DFT results

Q: What does PBEsol give for InAuIrHf [F-43m] (remark: without LO-TO splitting)?
A: The highest Γ-point phonon frequency is 147 cm⁻¹.

Q: What does optPBE-vdW give for GaRu<sub>2</sub>Sc<sub>3</sub> [P4/mmm]?
A: The DOS near E<sub>F</sub> (about ±0.2 eV) is 0.516 states/eV per atom.